Calculated properties

1. bare In0.5Ga0.5As(110), surface Ga atom (bonded to 3 As, and to Cl of the adsorbate; 0.4 Å below the adsorbate-free surface's top heavy atom) beside reacted SiH2Cl2 (split into ClH2Si (on As) and Cl (on Ga)), coverage 0.69 per nm²: PBEsol ΔSCF on r2SCAN+rVV10 geometries (remark: its lab check passed, but had no case like this; the alloy is an ordered stand-in; its calibration, in a metal, may not carry over; other products may be lower) Ga 2p3/2 BE (vs. E$_{vac}$ of the adsorbate-free surface, one-point calibration to experiment) 1121.73 eV
2. clean (110)-oriented GaAs surface, surface Ga atom (bonded to 2 As, and to F and N of the adsorbate; 0.2 Å below the adsorbate-free surface's top heavy atom) beside reacted NF3 (split into FN (on As and Ga) and 2 × F (on Ga)), adsorption density 0.74 nm⁻²: PBEsol ΔSCF on r2SCAN+rVV10 geometries (remark: its lab check passed, but had no case like this; its calibration, in a metal, may not carry over; other products may be lower) Ga 2p3/2 BE (vs. E$_{vac}$ of the adsorbate-free surface, one-point calibration to experiment) 1121.57 eV
3. amorphous InGaZnO4 with 6.9 OH per nm², surface Ga atom (bonded to 4 O, and to F of the adsorbate; 1.1 Å below the adsorbate-free surface's top heavy atom) beside the adsorbed product of the step O-H* + O-MoF5* → (O)2MoF4* + HF (earlier: MoF6 binds at O-H and loses F as HF), coverage 0.86 per nm²: r2SCAN ΔSCF on r2SCAN+rVV10 geometries (remark: its lab check passed, but had no case like this; one small patch, and a learned potential made the glass; the surface is metastable, as it has a lower form; its calibration, in a metal, may not carry over; the product may have lower forms) Ga 2p3/2 BE (vs. E$_{vac}$ of the adsorbate-free surface, one-point calibration to experiment) 1122.55 eV
4. (NH$_{2}$ + H)/Si(100)-(2×1) (one pair per dimer, all NH$_{2}$ on one side of the row), Ga atom (bonded to 3 C, and to N of the surface) of intact adsorbed GaMe3, adsorption density 0.85 nm⁻²: HSE06 ΔSCF on r2SCAN+rVV10 geometries (remark: its lab check passed, but had no case like this; its calibration, in a metal, may not carry over) Ga 2p3/2 BE (vs. E$_{vac}$ of the adsorbate-free surface, one-point calibration to experiment) 1120.23 eV
5. hydroxylated monoclinic HfO2(-111), with 2.3 terminal OH and 2.3 bridging OH per nm², Ga atom (bonded to 3 Cl, and to O of the surface) of intact adsorbed GaCl3, coverage 0.76 per nm²: HSE06 ΔSCF on r2SCAN+rVV10 geometries (remark: its lab check passed, but had no case like this; its calibration, in a metal, may not carry over) Ga 2p3/2 BE (vs. E$_{vac}$ of the adsorbate-free surface, one-point calibration to experiment) 1123.70 eV
6. clean β-Ga$_{2}$O$_{3}$(010) surface, surface Ga atom (bonded to H and 3 O; 0.2 Å above the adsorbate-free surface's top heavy atom) beside reacted SiH3(NiPr2) (split into C6H16NSi (on Ga and O) and H (on Ga)), adsorption density 0.73 nm⁻²: r2SCAN ΔSCF on r2SCAN+rVV10 geometries (remark: its lab check passed, but had no case like this; the surface is metastable, as it has a lower form; its calibration, in a metal, may not carry over; other products may be lower) Ga 2p3/2 BE (vs. E$_{vac}$ of the adsorbate-free surface, one-point calibration to experiment) 1122.93 eV
7. hydroxylated anatase TiO$_{2}$ (001) facet with 4.7 singly coordinated OH groups per nm², Ga atom (bonded to 3 C, and to O of the surface) of intact adsorbed GaMe3, adsorption density 0.78 nm⁻²: PBEsol ΔSCF on r2SCAN+rVV10 geometries (remark: its lab check passed, but had no case like this; the real surface's full reconstruction is left out; its calibration, in a metal, may not carry over) Ga 2p3/2 BE (vs. E$_{vac}$ of the adsorbate-free surface, one-point calibration to experiment) 1121.42 eV
8. clean (10$\bar{1}$0)-oriented GaN surface, surface Ga atom (bonded to 3 N, and to Ru of the adsorbate; 0.3 Å above the adsorbate-free surface's top heavy atom) beside intact adsorbed RuCp2, adsorption density 1.01 nm⁻²: PBEsol ΔSCF on r2SCAN+rVV10 geometries (remark: its lab check passed, but had no case like this; partly dissociated, with a bond stretched by over 18%; its calibration, in a metal, may not carry over) Ga 2p3/2 BE (vs. E$_{vac}$ of the adsorbate-free surface, one-point calibration to experiment) 1121.25 eV
9. clean, distorted cubic TaN(100) surface, Ga atom (bonded to 3 C, and to N of the surface) of intact adsorbed GaMe3, adsorption density 0.65 nm⁻²: RPBE ΔSCF on r2SCAN+rVV10 geometries (remark: its lab check passed, but had no case like this; the thin slab distorts; the surface is metastable, as it has a lower form; the slab is probably too thin, so it may be 0.4 eV off; its calibration, in a metal, may not carry over) Ga 2p3/2 core-level binding energy relative to E$_{F}$ (calibrated against one experimental peak) 1117.57 eV